Simulation summary

mTASK predicts that LiCdTeI in No. 160 has an average electron effective mass of 0.20 m₀. r²SCAN gives Ag₂MgSnS₃Se in No. 8 an average electron effective mass of 0.17 m₀. r2SCAN+rVV10 predicts that LiScSnPbO6 in R3 has an average electron effective mass of 0.45 m₀. GGA-PBEsol gives strontium lutetium bismuth oxide (Sr₂LuBiO₆) in No. 12 (remark: doubtful) an average electron effective mass of 0.47 m₀. TASK predicts that the Cs-Rb-Au compound CsRb₂Au₃ in No. 123 (remark: doubtful) has an average electron effective mass of 0.31 m₀. GGA-PBEsol predicts that Mg2CdZnTe4 in Cm has an average electron effective mass of 0.13 m₀. MS1 predicts that BaZrS3 in R-3c has an average electron effective mass of 0.37 m₀. HSE gives RbHI₂ in No. 140 an average electron effective mass of 0.31 m₀. AK13 predicts that CaFI in No. 129 has an average electron effective mass of 0.98 m₀. vdW-DF gives Ca₄AsSe₂Cl in No. 139 (remark: doubtful) an average electron effective mass of 0.47 m₀. r²SCAN gives K2TiO3 in Imm2 (remark: doubtful) an average electron effective mass of 3.08 m₀. TASK gives Zr4S2TeSe5 in P1 an average electron effective mass of 0.49 m₀.